compound  system  functional  remark  decadic logarithm of the rate per molecule (s⁻¹) at T = 200 °C with 100 Pa of the co-reactant  decadic logarithm of the rate per molecule (s⁻¹) at T = 300 °C with 100 Pa of the co-reactant  decadic logarithm of the rate per molecule (s⁻¹) at T = 400 °C with 100 Pa of the co-reactant
gas-phase reaction Ir(MeCp)(CO)2 + NH3 → Ir(NH2)(CO)2 + MeCpH  -  transition-state theory on ωB97M-V//PBE0-D3(BJ)  not checked against measurements; the saddle lies below the separated products; the barrier from the reactants' complex may be much higher  -12.3  -9.8  -8.1
the gas-phase reaction Al(NMe2)3 + NH3 → Al(NH2)(NMe2)2 + HNMe2  -  transition-state theory on PBE0-D3(BJ)  not checked against measurements; the saddle lies below the separated products; the reactants first form a complex; the barrier from the reactants' complex may be much higher  6.7  6.1  5.6
gas-phase reaction SiMe4 + HF → SiMe3F + CH4  -  transition-state theory on r2SCAN-D4//PBE0-D3(BJ)  not checked against measurements; the barrier from the reactants' complex may be much higher  -10.9  -8.5  -6.7
the gas-phase reaction SiMe3(NC4H8) + H2O → SiMe3(OH) + pyrrolidine  NC4H8: pyrrolidino  transition-state theory on r2SCAN-D4//PBE0-D3(BJ)  not checked against measurements; the barrier from the reactants' complex may be much higher  -6.2  -4.8  -3.8